compound & symmetry & method & formation enthalpy [eV per atom] \\
\hline
Pt$_{4}$Ag & R$\bar{3}$m & HSE06 hybrid DFT & -0.02 \\
Pt4NbV3 & I4/mmm & r²SCAN+rVV10 & -0.62 \\
Mg$_{3}$Sn$_{3}$S$_{2}$Se$_{4}$ & P$\bar{3}$m1 & PET-OMAD-S (machine-learned potential) & -0.88 \\
V$_{6}$RhSi & Pm$\bar{3}$ & DFT (PBEsol) & -0.41 \\